a-In-Ga-O (cation ratio In:Ga = 3:1), In atom (bonded to 5 O at 2.12 to 2.22 Å) (the lower in coupling of 2 such), undefected host, quenched structure no. 8
functional: HSE06 on r²SCAN geometries
remark: such values missed their lab check, which had only other elements; a learned potential made the glass
¹¹⁵In NQCC (C_Q): -142 MHz

a-In-Zn-O (cation ratio In:Zn = 5:1), In atom (bonded to 5 O at 2.09 to 2.22 Å) (the lower in coupling of 2 such), undefected host, quenched structure no. 6
functional: DFT (r2SCAN)
remark: such values missed their lab check, which had only other elements; a learned potential made the glass
¹¹⁵In NQCC (C_Q): 130 MHz
asymmetry parameter η of the electric field gradient tensor: 0.86

a-In-Zn-O (cation ratio In:Zn = 2:1), In atom (bonded to 6 O; 4.00 Å from the defect) at an O vacancy (charge +2; the missing O was bonded to 3 In and 1 Zn; nearest metals Zn at 2.0 Å, In at 2.4 Å, In at 2.5 Å, In at 2.6 Å and In at 3.3 Å)
functional: LAK on r²SCAN geometries
remark: such values missed their lab check, which had only other elements; a learned potential made the glass; the sign means little, as η is near 1
¹¹⁵In NQCC (C_Q): -253 MHz

a-InGaZnO (In:Ga:Zn = 2:3:1), In atom (bonded to 5 O; 2.62 Å from the defect) at interstitial H (charge -1; as a hydroxyl; nearest metals In at 2.6 Å, Ga at 2.8 Å, In at 2.9 Å, Ga at 3.0 Å and In at 3.1 Å)
functional: HSE06 on r²SCAN geometries
remark: such values missed their lab check, which had only other elements; a learned potential made the glass; metals trap two of the electrons, and in HSE06 such forms are almost never as stable as charge +1; includes a lasting rearrangement of the glass
¹¹⁵In NQCC (C_Q): 171 MHz

a-InGaZnO (In:Ga:Zn = 3:1:1), In atom (bonded to 6 O; 2.94 Å from the defect) at an O vacancy (charge 0; the missing O was bonded to 2 In and 1 Ga; nearest metals In at 1.4 Å, Ga at 1.8 Å, In at 2.9 Å, In at 3.3 Å and Zn at 3.5 Å)
functional: DFT (r2SCAN)
remark: such values missed their lab check, which had only other elements; a learned potential made the glass; includes a lasting rearrangement of the glass
¹¹⁵In NQCC (C_Q): 187 MHz
asymmetry parameter η of the electric field gradient tensor: 0.47

a-In-Ga-O (cation ratio In:Ga = 1:1), In atom (bonded to 5 O; 3.30 Å from the defect) at an O vacancy holding two H (charge 0; as two H on metals; the missing O was bonded to 3 Ga; nearest metals Ga at 1.6 Å, Ga at 2.1 Å, Ga at 2.4 Å, In at 3.3 Å and Ga at 3.4 Å)
functional: HSE06 on r²SCAN geometries
remark: such values missed their lab check, which had only other elements; a learned potential made the glass; includes a lasting rearrangement of the glass
¹¹⁵In NQCC (C_Q): -182 MHz

a-In-Ga-O (cation ratio In:Ga = 2:1), In atom (bonded to 6 O; 2.93 Å from the defect) at interstitial H (charge +1; as a hydroxyl; nearest metals In at 2.5 Å, Ga at 2.6 Å, In at 2.6 Å, Ga at 2.8 Å and In at 2.8 Å)
functional: DFT (r2SCAN)
remark: such values missed their lab check, which had only other elements; a learned potential made the glass
¹¹⁵In NQCC (C_Q): 136 MHz
asymmetry parameter η of the electric field gradient tensor: 0.50

In2O3 in the amorphous state, In atom (with a share of the trapped electrons; neighbours O at 2.13, 2.13, 2.21 and 2.27 Å; nearest metal In at 2.92 Å; 5.44 Å from the defect) at interstitial H (charge -1; as a hydroxyl; nearest metals In at 2.6 Å, In at 2.7 Å, In at 2.7 Å, In at 2.7 Å and In at 2.9 Å)
functional: LAK on r²SCAN geometries
remark: such values missed their lab check, which had only other elements; a learned potential made the glass; it may ionize in a larger cell; metals trap two of the electrons, and in HSE06 such forms are almost never as stable as charge +1
¹¹⁵In NQCC (C_Q): -172 MHz
asymmetry parameter η of the electric field gradient tensor: 0.49

a-In-Zn-O (cation ratio In:Zn = 1:2), In atom (bonded to 5 O; 3.51 Å from the defect) at an O vacancy (charge 0; the missing O was bonded to 1 In and 3 Zn; nearest metals Zn at 1.7 Å, Zn at 1.8 Å, In at 2.2 Å, Zn at 2.7 Å and In at 3.0 Å)
functional: DFT (r2SCAN)
remark: such values missed their lab check, which had only other elements; a learned potential made the glass; it may ionize in a larger cell; includes a lasting rearrangement of the glass
¹¹⁵In NQCC (C_Q): -275 MHz
asymmetry parameter η of the electric field gradient tensor: 0.64

a-In-Ga-O (cation ratio In:Ga = 1:2), In atom (bonded to 6 O; 2.15 Å from the defect) at an O vacancy (charge +2; the missing O was bonded to 1 In and 2 Ga; nearest metals Ga at 2.1 Å, In at 2.1 Å, Ga at 2.2 Å, Ga at 2.6 Å and Ga at 3.4 Å)
functional: DFT (r2SCAN)
remark: such values missed their lab check, which had only other elements; a learned potential made the glass
¹¹⁵In NQCC (C_Q): -118 MHz
asymmetry parameter η of the electric field gradient tensor: 0.74

a-InGaZnO (In:Ga:Zn = 3:2:1), In atom (bonded to 6 O; to 5 O without the defect; 3.08 Å from the defect) at interstitial H (charge -1; as a hydroxyl; nearest metals Zn at 2.2 Å, Zn at 2.4 Å, Zn at 2.5 Å, In at 3.0 Å and In at 3.1 Å)
functional: HSE06 on r²SCAN geometries
remark: such values missed their lab check, which had only other elements; a learned potential made the glass; the structure isn't a minimum in HSE06; it may ionize in a larger cell; metals trap two of the electrons, and in HSE06 such forms are almost never as stable as charge +1; the sign means little, as η is near 1
¹¹⁵In NQCC (C_Q): 150 MHz